PBEsol run on Co21NiPt2 in Immm, pressurized to 6 GPa finished: net magnetic moment μ = 1.47 μ_B/atom
HSE06 run on SrSbAsO6 in P312, +4.5% shear deformation between [1-100] and [0001] finished: theoretical lowest direct band-gap energy E_dir = 5.165 eV, optical transition energy (median) = 11.95 eV
PBEsol+DMFT run on TaMnSe5 in P21/m, ε = +1.5% along [010], all other strain components zero (remark: not the ground state) finished: theoretical VBM–CBM gap = 0.00 eV
sX-LDA run on MgAg2GeSe4 in P1 (remark: doubtful: it includes the strain energy of another functional's geometry) finished: energy difference ΔE with respect to the I-4 ordered configuration = 25.68 meV per atom
r2SCAN+D3(BJ) run on C5H9NO3S in P1 finished: theoretical VBM–CBM gap = 4.54 eV
LAK run on SrTlAlSe4 in P4/nbm (remark: doubtful: it includes the strain energy of another functional's geometry) finished: heat of formation = -1.08 eV atom⁻¹
PBEsol run on Ba2Hg4Si3GeO14 in Pm finished: me* = 0.38 m0
HSE06 run on InTaO4 in Pnc2 finished: volumetric mass density = 8.229 g cm⁻³, avg. NN distance rNN = 1.950 Å
SOGGA run on BaHfP2 in P4/nmm finished: density of states within about 0.2 eV of the Fermi energy = 0.080 states/eV per atom
optB88-vdW run on TaMo3Se3Te5 in P3m1 (remark: doubtful: it includes the strain energy of another functional's geometry) finished: heat of formation = -0.34 eV atom⁻¹
SevenNet-l3i5 (machine-learned potential) run on Zn3S2Te in P63mc (remark: without LO-TO splitting) finished: top zone-centre optical mode = 303 1/cm
r2SCAN run on Ga6Al2As5Sb3 in R3m finished: volumetric mass density = 4.991 g cm⁻³, avg. NN distance rNN = 2.493 Å, unit cell dimension a = 4.146 Å, lattice parameter c = 81.28 Å, mean distance between the arsenic site and the 4 closest atoms = 2.501 Å
MACE-MPA-0 (machine-learned potential) run on Zr2TiPt4Si4 in Immm, -2.4% [010] uniaxial strain finished: atomic volume = 16.1 Å3/atom
LDA run on CoNi2Sb8 in P-1 finished: density of states within about 0.4 eV of the Fermi energy = 0.482 states/eV per atom
r2SCAN run on Ga5Al2P4Sb3 in R3m, +1.2% biaxial strain in the (10-10) plane finished: unit cell dimension a = 4.060 Å, lattice parameter c = 70.98 Å, volumetric mass density = 4.342 g cm⁻³, avg. NN distance rNN = 2.448 Å, d_min(Sb–first shell) = 2.581 Å, longest Sb bond length in the first coordination shell = 2.684 Å
MACE-MPA-0 (machine-learned potential) run on MgLa2ZrO6 in R-3, ε_biax = +0.5% in the (0001) plane finished: atomic volume = 13.6 Å3/atom
r2SCAN+D3(BJ) run on GaAlS3 in Cmc21 finished: atomic volume = 19.4 Å3/atom
LDA run on SrRhHgGa2 in P4/mmm finished: optical reflectance for 589 nm light = 47.67 %, refractive index at 589 nm = 3.175, refractive index at 193 nm = 0.975, extinction coefficient k at 193 nm = 1.817
PET-OMat-S (machine-learned potential) run on Al3B3N3P2As in P1 finished: heat of formation = -0.42 eV atom⁻¹
HSE06 run on ZrFeCo4 in F-43m finished: density of states within about 0.2 eV of the Fermi energy = 0.339 states/eV per atom, DOS spin polarization near EF = 6.17 %, maximum site-projected spin moment = 3.292 μB
r2SCAN run on SrZrO3 in Cmcm finished: unit cell dimension a = 8.184 Å, b = 8.277 Å, lattice parameter c = 8.247 Å, volumetric mass density = 5.394 g cm⁻³, avg. NN distance rNN = 2.197 Å; vs measured: SrZrO3 (orthorhombic-I perovskite, Pnma): density 5.46 g/cm³ (298 K, theoretical density)
r2SCAN run on RuTiTaO6 in P42nm, ε_biax = -0.5% in the (001) plane finished: theoretical VBM–CBM gap = 0.17 eV
mBEEF run on Mg2Au2Ga in Immm, ε_biax = +1% in the (010) plane finished: density of states within about 0.2 eV of the Fermi energy = 0.280 states/eV per atom, E_strain = 1.206 meV per atom, direction-averaged in-plane stress σip (positive for tension) = 1.161 GPa
r2SCAN run on RhCoCdAl in F-43m (remark: doubtful: the cells may be in different spin or electronic states, so their differences needn't come from the stated change; without LO-TO splitting) finished: top zone-centre optical mode = 266 1/cm
r2SCAN+D3(BJ) run on YPd2In3 in P6/mmm finished: theoretical VBM–CBM gap = 0.00 eV
TASK run on Ti10ON in P-1, +2% [001] uniaxial strain finished: theoretical VBM–CBM gap = 0.00 eV
PBEsol run on SrPtSn2Ge in I4mm, cell parameters taken from SrNiSn2Ge finished: incompressibility = 106 GPa
MACE-MPA-0+D3(BJ) (machine-learned potential) run on Ca2Ti2SnO8 in C2/m, -3% uniaxial strain along [001] finished: atomic volume = 12.9 Å3/atom
r2SCAN run on SrFe2Se4 in I4/m, ε_biax = +0.8% in the (001) plane (remark: doubtful) finished: E_strain = 0.551 meV per atom, direction-averaged in-plane stress σip (positive for tension) = 0.492 GPa
SevenNet-l3i5 (machine-learned potential) run on Ag2HfSeO6 in R3 finished: atomic volume = 13.6 Å3/atom
HSE06 run on B27-TiB, ε = +4.5% along [100], all other strain components zero finished: density of states within about 0.2 eV of the Fermi energy = 0.348 states/eV per atom, E_strain = 29.17 meV per atom, axial stress under uniaxial loading (tensile positive) = 18.94 GPa
LDA run on Sc4CoCu3 in P4/mmm finished: incompressibility = 115 GPa